First-principles data

According to G0W0 with spin-orbit coupling, Pb2OSe (P21/m) has a calculated energy gap of 2.0 eV.
According to Monte Carlo on r²SCAN's valleys, Zn3BeSe4 (P-43m) (bands: r2scan, direction: fastest, kelvin: 300, field: 100, length: 50) has an electron peak velocity v_peak of 1.80 10⁷ cm/s, an applied field needed to bring electrons to 90% of their highest drift velocity of 33 kV/cm, a field strength at which the electron drift velocity vd peaks of 43 kV/cm, a drop in electron drift velocity from its peak to its value at twice the peak field of 33 %, an electron vd (100 kV/cm) of 1.10 10⁷ cm/s and an average electron energy at 100 kV/cm of 0.762 eV.
At the r²SCAN level, Co7Pd (Fm-3m) shows a K0 of 202 GPa.
According to r²SCAN, a (110)-oriented surface of Fe₅Co₄Ge (C2/m) has a surface energy of 2.5 J m⁻².